Relaxed structures from a DFT study of these cases:
- tricarbonyl(trimethylenemethane)ruthenium adsorbed on a full inhibitor layer of isopropanol (bound by iPrOH → C3H7O* + ½ H2; 5.0 per nm²) on bare TiN(100)
- the reaction Ru(tmm)(CO)3 → Ru(tmm)(CO)2* + CO* (Ru(tmm)(CO)3 = tricarbonyl(trimethylenemethane)ruthenium) at a full inhibitor layer of isopropanol (bound by iPrOH → C3H7O* + ½ H2; 5.0 per nm²) on bare TiN(100)
- the reaction [C3H7O]* + Ru(tmm)(CO)3 → [C3H7O]Ru(tmm)(CO)2* + CO (Ru(tmm)(CO)3 = tricarbonyl(trimethylenemethane)ruthenium) at a full inhibitor layer of isopropanol (bound by iPrOH → C3H7O* + ½ H2; 5.0 per nm²) on bare TiN(100)
- tricarbonyl(trimethylenemethane)ruthenium adsorbed on a full inhibitor layer of isopropanol (bound by iPrOH → C3H7O* + ½ H2; 5.0 per nm²), less one molecule per cell, on bare TiN(100)
- the reaction Ru(tmm)(CO)3 → Ru(tmm)(CO)2* + CO* (Ru(tmm)(CO)3 = tricarbonyl(trimethylenemethane)ruthenium) at a full inhibitor layer of isopropanol (bound by iPrOH → C3H7O* + ½ H2; 5.0 per nm²), less one molecule per cell, on bare TiN(100)
- the reaction [C3H7O]* + Ru(tmm)(CO)3 → [C3H7O]Ru(tmm)(CO)2* + CO (Ru(tmm)(CO)3 = tricarbonyl(trimethylenemethane)ruthenium) at a full inhibitor layer of isopropanol (bound by iPrOH → C3H7O* + ½ H2; 5.0 per nm²), less one molecule per cell, on bare TiN(100)

They can include metastable forms and reference structures, such as a clean host or a free molecule. Learned potentials proposed many of the starting structures, and made any amorphous part.

A slab (C34H69N80O12RuTi80), relaxed in r2SCAN+rVV10 with the first 80 atoms held:
276
Lattice="13.3585 0 0 0 13.3585 0 0 0 30" pbc="T T F"
N 0 0 6
N 6.679 0 6
Ti 4.676 0.668 6
Ti 11.355 0.668 6
N 2.672 1.336 6
N 9.351 1.336 6
Ti 0.668 2.004 6
Ti 7.347 2.004 6
N 5.343 2.672 6
N 12.023 2.672 6
Ti 3.34 3.34 6
Ti 10.019 3.34 6
N 1.336 4.008 6
N 8.015 4.008 6
Ti 6.011 4.676 6
Ti 12.691 4.676 6
N 4.008 5.343 6
N 10.687 5.343 6
Ti 2.004 6.011 6
Ti 8.683 6.011 6
N 0 6.679 6
N 6.679 6.679 6
Ti 4.676 7.347 6
Ti 11.355 7.347 6
N 2.672 8.015 6
N 9.351 8.015 6
Ti 0.668 8.683 6
Ti 7.347 8.683 6
N 5.343 9.351 6
N 12.023 9.351 6
Ti 3.34 10.019 6
Ti 10.019 10.019 6
N 1.336 10.687 6
N 8.015 10.687 6
Ti 6.011 11.355 6
Ti 12.691 11.355 6
N 4.008 12.023 6
N 10.687 12.023 6
Ti 2.004 12.691 6
Ti 8.683 12.691 6
Ti 0 0 8.112
Ti 6.679 0 8.112
N 4.676 0.668 8.112
N 11.355 0.668 8.112
Ti 2.672 1.336 8.112
Ti 9.351 1.336 8.112
N 0.668 2.004 8.112
N 7.347 2.004 8.112
Ti 5.343 2.672 8.112
Ti 12.023 2.672 8.112
N 3.34 3.34 8.112
N 10.019 3.34 8.112
Ti 1.336 4.008 8.112
Ti 8.015 4.008 8.112
N 6.011 4.676 8.112
N 12.691 4.676 8.112
Ti 4.008 5.343 8.112
Ti 10.687 5.343 8.112
N 2.004 6.011 8.112
N 8.683 6.011 8.112
Ti 0 6.679 8.112
Ti 6.679 6.679 8.112
N 4.676 7.347 8.112
N 11.355 7.347 8.112
Ti 2.672 8.015 8.112
Ti 9.351 8.015 8.112
N 0.668 8.683 8.112
N 7.347 8.683 8.112
Ti 5.343 9.351 8.112
Ti 12.023 9.351 8.112
N 3.34 10.019 8.112
N 10.019 10.019 8.112
Ti 1.336 10.687 8.112
Ti 8.015 10.687 8.112
N 6.011 11.355 8.112
N 12.691 11.355 8.112
Ti 4.008 12.023 8.112
Ti 10.687 12.023 8.112
N 2.004 12.691 8.112
N 8.683 12.691 8.112
Ti 4.691 0.709 10.204
Ti 11.367 0.661 10.233
N 2.674 1.336 10.226
Ti 0.673 2.008 10.225
Ti 7.353 2.017 10.227
N 12.025 2.674 10.235
Ti 3.341 3.346 10.226
Ti 10.016 3.341 10.232
N 8.017 4.015 10.23
Ti 6.013 4.677 10.242
Ti 12.695 4.685 10.228
N 4.012 5.352 10.237
Ti 2.011 6.022 10.239
Ti 8.686 6.014 10.243
N 0.002 6.681 10.235
Ti 11.352 7.337 10.237
Ti 4.684 7.368 10.245
N 9.343 8.017 10.233
Ti 0.649 8.684 10.237
Ti 7.311 8.658 10.228
Ti 3.352 9.967 10.21
Ti 10.046 10.005 10.236
N 1.339 10.683 10.233
N 8.023 10.684 10.234
Ti 6.006 11.323 10.208
Ti 12.681 11.362 10.235
N 3.999 12.023 10.236
N 10.683 12.022 10.23
Ti 1.965 12.699 10.213
Ti 8.7 12.727 10.217
N 6.681 13.356 10.223
N 13.355 0.002 10.266
N 9.358 1.343 10.266
N 5.349 2.681 10.264
N 1.339 4.01 10.267
N 10.686 5.343 10.268
N 6.676 6.674 10.276
N 2.666 8.011 10.274
N 5.341 9.349 10.272
N 12.022 9.351 10.27
Ti 6.688 0.012 12.194
Ti 2.679 1.339 12.208
Ti 12.03 2.666 12.213
Ti 8.016 4.018 12.236
Ti 4.017 5.319 12.238
Ti 13.352 6.685 12.242
Ti 9.363 8 12.232
Ti 1.326 10.689 12.212
Ti 7.993 10.698 12.214
Ti 4.018 12.022 12.196
Ti 10.684 12.035 12.231
N 4.67 0.652 12.312
N 11.367 0.673 12.332
N 0.672 1.994 12.326
N 7.358 1.998 12.324
N 3.361 3.329 12.32
N 10.03 3.337 12.314
N 6.013 4.663 12.32
N 12.694 4.671 12.314
N 2.005 6.006 12.301
N 8.673 6.017 12.337
N 11.35 7.335 12.332
N 4.661 7.355 12.323
N 0.646 8.698 12.322
N 7.354 8.688 12.327
N 3.325 10.031 12.33
N 10.003 10.03 12.339
N 6.012 11.388 12.304
N 12.694 11.357 12.331
N 2.02 12.691 12.313
N 8.673 12.684 12.33
Ti 9.351 1.331 12.572
Ti 5.353 2.64 12.578
Ti 1.345 4.007 12.555
Ti 10.701 5.323 12.589
Ti 6.661 6.695 12.602
Ti 2.657 8.017 12.61
Ti 5.336 9.38 12.557
Ti 11.997 9.365 12.582
Ti 0.031 13.354 12.597
O 1.398 4.014 14.349
O 9.399 1.293 14.407
O 5.436 2.5 14.407
H 8.365 3.518 14.432
O 10.648 5.205 14.413
H 3.717 5.737 14.427
O 6.47 6.646 14.421
O 2.481 7.936 14.411
H 9.099 8.389 14.401
O 11.831 9.343 14.417
O 5.442 9.557 14.375
O 0.123 13.225 14.428
H 0.587 5.999 14.527
H 8.122 10.292 14.481
H 11.17 12.474 14.544
H 2.07 11.068 14.626
H 5.645 13.157 14.602
H 13.138 7.625 14.737
H 5.028 4.543 14.821
H 7.034 11.648 14.923
H 1.949 1.486 15.023
H 8.104 5.229 14.979
H 10.35 7.253 15.013
H 9.439 12.188 14.959
C 4.497 5.435 15.145
H 7.123 1.718 15.232
C 8.567 4.269 15.208
C 0.438 6.869 15.173
C 9.831 8.191 15.2
C 7.416 10.678 15.231
H 2.534 12.69 15.166
H 13.011 2.221 15.301
H 3.321 2.597 15.305
H 10.248 10.28 15.268
H 13.133 11.427 15.317
C 10.373 12.646 15.28
C 6.047 1.772 15.448
H 10.526 3.429 15.393
C 10.062 4.423 15.429
C 5.459 6.584 15.413
H 4.897 7.524 15.365
C 10.805 9.347 15.383
C 1.885 11.84 15.382
C 5.486 0.361 15.527
C 10.133 0.772 15.484
H 11.103 1.289 15.526
C 1.778 7.489 15.546
C 6.3 9.672 15.472
C 0.429 12.301 15.451
C 1.371 3.453 15.627
H 6.781 8.7 15.624
H 4.41 0.391 15.706
C 2.34 2.286 15.663
H 12.643 3.902 15.765
C 13.301 3.054 15.948
H 3.939 5.171 16.046
H 2.397 6.72 16.031
H 8.093 3.863 16.102
H 13.291 6.486 16.064
H 9.204 8.073 16.088
H 0.92 9.382 16.08
H 8.012 10.811 16.138
H 10.704 12.163 16.201
H 1.703 4.228 16.335
H 2.191 11.407 16.335
H 5.954 13.17 16.346
C 1.595 8.644 16.515
H 4.953 10.973 16.548
H 2.439 1.881 16.674
H 6.114 3.521 16.73
H 2.553 9.119 16.725
C 5.485 10.032 16.706
H 8.462 0.43 16.807
C 9.388 1.011 16.791
C 5.832 2.472 16.784
C 10.335 5.045 16.795
C 6.096 6.442 16.792
C 11.409 9.314 16.78
C 0.152 12.928 16.812
H 12.512 0.003 16.855
H 9.136 2.065 16.908
H 11.387 5.313 16.896
H 6.62 5.491 16.884
H 9.734 5.945 16.937
H 4.747 9.253 16.903
H 12.136 10.118 16.905
H 0.872 0.363 17.017
H 13.19 2.732 16.987
H 6.817 7.239 16.98
H 11.914 8.363 16.957
H 4.781 2.422 17.075
H 1.161 8.291 17.454
H 10.625 9.436 17.533
H 10.005 0.706 17.64
H 6.427 1.988 17.563
H 10.083 4.335 17.586
H 5.324 6.486 17.564
H 6.124 10.132 17.587
H 0.241 12.173 17.599
O 3.623 13 18.273
O 3.176 4.343 18.543
C 3.216 0.478 18.94
C 2.939 3.374 19.104
O 12.96 1.55 19.574
C 0.727 1.651 19.753
Ru 2.591 1.814 20.158
H 5.115 1.075 21.267
C 4.459 1.928 21.388
H 4.936 2.901 21.369
H 3.217 12.972 21.866
C 2.604 0.5 21.971
C 3.247 1.768 22.13
C 2.37 2.897 22.106
H 2.798 3.891 22.107
H 1.627 0.353 22.412
H 1.386 2.802 22.55

A slab (C34H69N80O12RuTi80), relaxed in r2SCAN+rVV10 with the first 80 atoms held:
276
Lattice="13.3585 0 0 0 13.3585 0 0 0 30" pbc="T T F"
N 0 0 6
N 6.679 0 6
Ti 4.676 0.668 6
Ti 11.355 0.668 6
N 2.672 1.336 6
N 9.351 1.336 6
Ti 0.668 2.004 6
Ti 7.347 2.004 6
N 5.343 2.672 6
N 12.023 2.672 6
Ti 3.34 3.34 6
Ti 10.019 3.34 6
N 1.336 4.008 6
N 8.015 4.008 6
Ti 6.011 4.676 6
Ti 12.691 4.676 6
N 4.008 5.343 6
N 10.687 5.343 6
Ti 2.004 6.011 6
Ti 8.683 6.011 6
N 0 6.679 6
N 6.679 6.679 6
Ti 4.676 7.347 6
Ti 11.355 7.347 6
N 2.672 8.015 6
N 9.351 8.015 6
Ti 0.668 8.683 6
Ti 7.347 8.683 6
N 5.343 9.351 6
N 12.023 9.351 6
Ti 3.34 10.019 6
Ti 10.019 10.019 6
N 1.336 10.687 6
N 8.015 10.687 6
Ti 6.011 11.355 6
Ti 12.691 11.355 6
N 4.008 12.023 6
N 10.687 12.023 6
Ti 2.004 12.691 6
Ti 8.683 12.691 6
Ti 0 0 8.112
Ti 6.679 0 8.112
N 4.676 0.668 8.112
N 11.355 0.668 8.112
Ti 2.672 1.336 8.112
Ti 9.351 1.336 8.112
N 0.668 2.004 8.112
N 7.347 2.004 8.112
Ti 5.343 2.672 8.112
Ti 12.023 2.672 8.112
N 3.34 3.34 8.112
N 10.019 3.34 8.112
Ti 1.336 4.008 8.112
Ti 8.015 4.008 8.112
N 6.011 4.676 8.112
N 12.691 4.676 8.112
Ti 4.008 5.343 8.112
Ti 10.687 5.343 8.112
N 2.004 6.011 8.112
N 8.683 6.011 8.112
Ti 0 6.679 8.112
Ti 6.679 6.679 8.112
N 4.676 7.347 8.112
N 11.355 7.347 8.112
Ti 2.672 8.015 8.112
Ti 9.351 8.015 8.112
N 0.668 8.683 8.112
N 7.347 8.683 8.112
Ti 5.343 9.351 8.112
Ti 12.023 9.351 8.112
N 3.34 10.019 8.112
N 10.019 10.019 8.112
Ti 1.336 10.687 8.112
Ti 8.015 10.687 8.112
N 6.011 11.355 8.112
N 12.691 11.355 8.112
Ti 4.008 12.023 8.112
Ti 10.687 12.023 8.112
N 2.004 12.691 8.112
N 8.683 12.691 8.112
Ti 4.692 0.71 10.204
Ti 11.368 0.661 10.234
N 2.674 1.336 10.226
Ti 0.673 2.009 10.225
Ti 7.352 2.019 10.229
N 12.025 2.675 10.236
Ti 3.341 3.346 10.226
Ti 10.015 3.341 10.233
N 8.017 4.015 10.23
Ti 6.013 4.675 10.243
Ti 12.696 4.685 10.23
N 4.012 5.352 10.237
Ti 2.01 6.021 10.24
Ti 8.686 6.013 10.242
N 0.002 6.681 10.235
Ti 11.354 7.336 10.238
Ti 4.683 7.368 10.246
N 9.344 8.017 10.233
Ti 0.648 8.684 10.239
Ti 7.311 8.658 10.227
Ti 3.352 9.967 10.211
Ti 10.047 10.005 10.235
N 1.339 10.682 10.233
N 8.024 10.684 10.234
Ti 6.005 11.323 10.207
Ti 12.681 11.363 10.235
N 3.998 12.023 10.236
N 10.684 12.023 10.23
Ti 1.965 12.698 10.212
Ti 8.701 12.729 10.215
N 6.681 13.356 10.223
N 13.355 0.003 10.266
N 9.357 1.344 10.266
N 5.348 2.68 10.264
N 1.34 4.01 10.268
N 10.687 5.342 10.268
N 6.676 6.674 10.276
N 2.666 8.01 10.275
N 5.341 9.349 10.272
N 12.022 9.351 10.27
Ti 6.689 0.011 12.194
Ti 2.677 1.338 12.207
Ti 12.032 2.667 12.215
Ti 8.013 4.017 12.238
Ti 4.021 5.32 12.238
Ti 13.35 6.684 12.245
Ti 9.364 8.002 12.232
Ti 1.328 10.69 12.213
Ti 7.993 10.698 12.212
Ti 4.018 12.022 12.196
Ti 10.684 12.036 12.231
N 4.671 0.65 12.312
N 11.367 0.674 12.332
N 0.674 1.995 12.328
N 7.354 1.997 12.327
N 3.36 3.328 12.319
N 10.03 3.336 12.312
N 6.013 4.662 12.322
N 12.695 4.67 12.318
N 2.007 6.005 12.301
N 8.673 6.018 12.334
N 11.349 7.335 12.332
N 4.661 7.355 12.323
N 0.646 8.699 12.32
N 7.356 8.691 12.324
N 3.325 10.03 12.331
N 10.003 10.031 12.337
N 6.013 11.388 12.303
N 12.694 11.359 12.331
N 2.02 12.691 12.313
N 8.673 12.684 12.328
Ti 9.352 1.331 12.573
Ti 5.347 2.635 12.588
Ti 1.351 4.005 12.568
Ti 10.697 5.322 12.588
Ti 6.666 6.699 12.593
Ti 2.656 8.016 12.608
Ti 5.335 9.381 12.557
Ti 11.995 9.368 12.583
Ti 0.033 13.353 12.6
O 9.393 1.293 14.406
O 5.402 2.486 14.419
H 8.338 3.504 14.412
O 1.415 4.02 14.363
O 10.63 5.195 14.409
H 3.752 5.745 14.42
O 6.492 6.661 14.414
O 2.465 7.929 14.413
H 9.098 8.4 14.405
O 11.826 9.348 14.415
O 5.444 9.561 14.375
O 0.125 13.22 14.427
H 0.512 6.008 14.462
H 8.113 10.343 14.49
H 11.169 12.488 14.542
H 2 10.989 14.631
H 13.121 7.658 14.723
H 5.47 13.145 14.666
H 5.067 4.554 14.806
H 6.998 11.676 14.934
H 8.078 5.219 14.955
H 10.345 7.254 15.013
H 9.442 12.184 14.956
C 4.532 5.441 15.135
C 0.395 6.867 15.131
H 2.513 12.608 15.141
H 1.988 1.533 15.203
H 7.069 1.647 15.226
H 13.014 2.21 15.244
C 8.54 4.26 15.186
C 9.829 8.194 15.202
C 7.397 10.711 15.24
H 10.251 10.281 15.285
H 13.082 11.427 15.307
C 10.371 12.649 15.279
H 10.492 3.413 15.375
C 10.032 4.409 15.416
C 5.488 6.594 15.409
H 4.919 7.531 15.365
C 10.806 9.346 15.39
C 1.843 11.779 15.376
C 0.401 12.282 15.449
C 10.119 0.772 15.489
H 11.084 1.296 15.545
C 6.001 1.752 15.462
H 3.293 2.706 15.501
C 1.76 7.422 15.519
C 6.301 9.683 15.472
C 5.379 0.368 15.588
H 12.562 3.894 15.616
H 6.8 8.718 15.616
C 1.303 3.508 15.658
H 4.315 0.455 15.818
C 2.304 2.38 15.822
C 13.226 3.074 15.882
H 2.358 6.598 15.933
H 3.974 5.167 16.032
H 13.238 6.471 16.011
H 8.062 3.854 16.078
H 9.204 8.074 16.091
H 7.987 10.85 16.15
H 0.969 9.297 16.206
H 10.706 12.165 16.199
H 2.144 11.349 16.332
H 1.55 4.322 16.361
H 5.862 13.17 16.394
C 1.622 8.505 16.576
H 4.928 10.946 16.556
H 6.121 3.532 16.696
C 5.48 10.016 16.71
H 12.516 0.027 16.841
H 8.431 0.418 16.787
C 9.357 1 16.787
C 5.849 2.484 16.792
C 10.306 5.023 16.783
C 6.133 6.455 16.785
H 2.596 8.935 16.814
C 11.42 9.302 16.782
C 0.139 12.913 16.81
H 2.352 2.038 16.861
H 9.101 2.053 16.908
H 13.044 2.782 16.92
H 11.358 5.285 16.884
H 6.639 5.496 16.889
H 9.712 5.926 16.931
H 4.758 9.221 16.901
H 12.149 10.104 16.906
H 0.887 0.315 17.034
H 6.871 7.24 16.954
H 11.923 8.349 16.954
H 4.815 2.433 17.139
H 1.176 8.097 17.487
H 10.643 9.421 17.542
H 9.96 0.689 17.643
H 6.487 2.024 17.55
H 10.051 4.313 17.575
H 5.373 6.526 17.567
H 6.117 10.123 17.591
H 0.183 12.15 17.592
H 2.893 5.99 17.969
H 3.496 4.263 18.154
C 3.134 5.166 18.63
O 12.702 6.371 18.855
O 0.823 1.985 19.356
C 0.165 5.761 19.369
C 1.085 3.051 19.68
H 2.678 7.444 19.927
C 3.556 5.462 19.964
Ru 1.594 4.814 20.213
H 4.073 3.4 20.393
C 2.917 6.595 20.557
C 3.7 4.324 20.817
H 3.098 6.811 21.602
H 3.902 4.482 21.869
C 0.819 4.753 21.962
O 0.391 4.73 23.022

A slab (C34H69N80O12RuTi80), relaxed in r2SCAN+rVV10 with the first 80 atoms held:
276
Lattice="13.3585 0 0 0 13.3585 0 0 0 30" pbc="T T F"
N 0 0 6
N 6.679 0 6
Ti 4.676 0.668 6
Ti 11.355 0.668 6
N 2.672 1.336 6
N 9.351 1.336 6
Ti 0.668 2.004 6
Ti 7.347 2.004 6
N 5.343 2.672 6
N 12.023 2.672 6
Ti 3.34 3.34 6
Ti 10.019 3.34 6
N 1.336 4.008 6
N 8.015 4.008 6
Ti 6.011 4.676 6
Ti 12.691 4.676 6
N 4.008 5.343 6
N 10.687 5.343 6
Ti 2.004 6.011 6
Ti 8.683 6.011 6
N 0 6.679 6
N 6.679 6.679 6
Ti 4.676 7.347 6
Ti 11.355 7.347 6
N 2.672 8.015 6
N 9.351 8.015 6
Ti 0.668 8.683 6
Ti 7.347 8.683 6
N 5.343 9.351 6
N 12.023 9.351 6
Ti 3.34 10.019 6
Ti 10.019 10.019 6
N 1.336 10.687 6
N 8.015 10.687 6
Ti 6.011 11.355 6
Ti 12.691 11.355 6
N 4.008 12.023 6
N 10.687 12.023 6
Ti 2.004 12.691 6
Ti 8.683 12.691 6
Ti 0 0 8.112
Ti 6.679 0 8.112
N 4.676 0.668 8.112
N 11.355 0.668 8.112
Ti 2.672 1.336 8.112
Ti 9.351 1.336 8.112
N 0.668 2.004 8.112
N 7.347 2.004 8.112
Ti 5.343 2.672 8.112
Ti 12.023 2.672 8.112
N 3.34 3.34 8.112
N 10.019 3.34 8.112
Ti 1.336 4.008 8.112
Ti 8.015 4.008 8.112
N 6.011 4.676 8.112
N 12.691 4.676 8.112
Ti 4.008 5.343 8.112
Ti 10.687 5.343 8.112
N 2.004 6.011 8.112
N 8.683 6.011 8.112
Ti 0 6.679 8.112
Ti 6.679 6.679 8.112
N 4.676 7.347 8.112
N 11.355 7.347 8.112
Ti 2.672 8.015 8.112
Ti 9.351 8.015 8.112
N 0.668 8.683 8.112
N 7.347 8.683 8.112
Ti 5.343 9.351 8.112
Ti 12.023 9.351 8.112
N 3.34 10.019 8.112
N 10.019 10.019 8.112
Ti 1.336 10.687 8.112
Ti 8.015 10.687 8.112
N 6.011 11.355 8.112
N 12.691 11.355 8.112
Ti 4.008 12.023 8.112
Ti 10.687 12.023 8.112
N 2.004 12.691 8.112
N 8.683 12.691 8.112
N 6.676 0.001 10.224
Ti 4.664 0.722 10.228
Ti 11.37 0.668 10.232
N 2.673 1.336 10.196
Ti 7.351 2.019 10.228
N 12.032 2.672 10.233
Ti 10.013 3.34 10.23
N 8.015 4.016 10.23
Ti 6.007 4.676 10.243
Ti 12.7 4.674 10.236
N 4.01 5.348 10.241
Ti 2.016 6.016 10.246
Ti 8.689 6.012 10.239
N 0.004 6.676 10.231
Ti 11.354 7.337 10.234
Ti 4.686 7.375 10.239
N 9.344 8.016 10.229
Ti 0.651 8.683 10.233
Ti 7.314 8.66 10.224
Ti 3.348 9.968 10.211
Ti 10.044 10.005 10.23
N 1.342 10.687 10.229
N 8.025 10.687 10.234
Ti 6.006 11.325 10.206
Ti 12.684 11.353 10.231
N 4 12.024 10.24
N 10.687 12.024 10.228
Ti 1.98 12.722 10.235
Ti 8.705 12.732 10.216
N -0.001 0 10.276
N 9.357 1.346 10.263
Ti 0.7 2.003 10.26
N 5.344 2.683 10.271
Ti 3.325 3.322 10.263
N 1.34 4.01 10.273
N 10.69 5.34 10.267
N 6.677 6.674 10.271
N 2.667 8.008 10.272
N 12.023 9.349 10.267
N 5.343 9.352 10.27
Ti 6.685 0.018 12.194
Ti 12.038 2.655 12.223
Ti 8.012 4.024 12.235
Ti 4.019 5.321 12.241
Ti 13.353 6.693 12.224
Ti 9.366 7.999 12.227
Ti 1.329 10.684 12.217
Ti 7.996 10.702 12.214
Ti 4.022 12.012 12.201
Ti 10.685 12.039 12.223
N 4.698 0.646 12.309
N 11.365 0.666 12.327
Ti 2.677 1.337 12.299
N 0.646 1.999 12.33
N 7.347 2.006 12.317
N 10.026 3.334 12.316
N 3.353 3.367 12.344
N 6.014 4.668 12.326
N 12.7 4.675 12.325
N 2.002 6.009 12.328
N 8.679 6.018 12.328
N 11.351 7.334 12.328
N 4.671 7.357 12.317
N 0.646 8.691 12.327
N 7.361 8.694 12.311
N 3.331 10.026 12.328
N 10 10.031 12.325
N 12.685 11.344 12.32
N 6.016 11.387 12.299
N 2.018 12.659 12.307
N 8.676 12.695 12.345
Ti 9.352 1.343 12.578
Ti 5.358 2.645 12.608
Ti 1.33 4.023 12.631
Ti 10.698 5.319 12.592
Ti 6.674 6.705 12.586
Ti 2.672 8.02 12.604
Ti 5.344 9.38 12.561
Ti 11.985 9.364 12.595
Ti 0.02 13.327 12.568
O 9.343 1.347 14.414
C 2.652 1.394 14.429
O 5.412 2.502 14.428
H 8.281 3.605 14.436
O 1.235 4.017 14.445
O 10.632 5.193 14.41
H 3.904 5.718 14.433
O 6.554 6.697 14.408
O 2.549 7.939 14.418
H 9.034 8.384 14.368
O 11.755 9.355 14.415
O 5.46 9.551 14.369
O 0.113 13.111 14.401
H 13.355 6.79 14.545
H 8.121 10.202 14.493
H 1.308 10.455 14.5
H 12.123 2.725 14.597
H 10.135 12.081 14.554
H 5.849 13.246 14.632
H 7.086 11.642 14.755
H 5.189 4.557 14.925
H 8.093 5.327 14.966
H 10.287 7.237 14.969
H 2.325 11.848 15.006
H 11.319 13.287 15.118
C 8.514 4.354 15.208
C 4.646 5.456 15.202
C 9.763 8.171 15.166
C 7.426 10.702 15.181
C 1.442 11.253 15.246
H 0.108 1.811 15.298
H 2.195 6.16 15.336
H 0.116 8.371 15.326
H 10.181 10.258 15.316
H 12.682 11.478 15.33
H 7.118 1.947 15.363
C 12.841 2.689 15.428
H 10.406 3.415 15.371
C 10.012 4.431 15.428
H 12.996 4.814 15.414
C 5.587 6.624 15.437
C 0.43 7.334 15.397
H 5.009 7.554 15.394
C 10.735 9.319 15.389
C 0.205 12.129 15.394
C 10.383 12.786 15.36
C 9.287 0.46 15.502
C 6.036 1.867 15.519
C 0.31 3.956 15.511
C 1.935 7.214 15.459
C 6.257 9.782 15.494
H 8.311 13.317 15.484
C 5.679 0.391 15.59
O 2.626 1.434 15.568
H 4.632 0.245 15.85
H 6.683 8.823 15.806
H 9.129 8.032 16.046
H 8.019 3.974 16.102
H 4.052 5.233 16.091
H 8.006 10.919 16.083
H 1.638 10.708 16.172
H 12.243 2.574 16.334
H 13.337 6.879 16.282
H 4.911 11.258 16.307
H 10.505 12.194 16.27
H 6.289 13.255 16.348
C 5.384 10.324 16.618
H 12.721 0.16 16.806
C 9.416 1.203 16.825
C 5.655 2.546 16.827
H 5.964 3.589 16.841
C 10.34 5.014 16.797
C 6.261 6.503 16.801
C 2.442 7.711 16.806
C 11.323 9.232 16.793
C 0.207 12.838 16.753
H 1.129 0.035 16.913
H 10.417 1.627 16.935
H 8.693 2.016 16.892
C 1.035 4.026 16.85
H 1.692 4.893 16.895
H 11.413 5.185 16.896
H 6.73 5.528 16.928
H 7.035 7.261 16.932
H 3.525 7.632 16.87
H 2.166 8.758 16.948
H 4.596 9.609 16.853
H 12.114 9.971 16.937
H 4.572 2.511 16.966
H 1.637 3.131 17.009
H 9.823 5.962 16.956
H 11.737 8.241 16.985
H 10.542 9.424 17.531
H 5.973 10.511 17.521
H 0.148 12.01 17.512
H 10.031 4.319 17.582
H 5.523 6.63 17.596
H 2.004 7.128 17.62
H 9.242 0.517 17.657
H 6.13 2.034 17.667
H 0.309 4.099 17.664
H 0.963 10.052 18.98
O 9.866 11.625 18.981
C 10.972 11.951 19.032
Ru 12.766 12.445 19.299
C 12.422 0.941 19.418
H 2.251 12.163 19.39
O 12.214 2.067 19.533
C 0.245 10.395 19.718
H 12.861 9.671 20.028
C 1.505 12.432 20.131
C 0.625 11.428 20.623
H 1.738 13.281 20.761
C 12.874 11.96 21.384
H 12.105 11.275 21.722
H 13.053 12.811 22.029
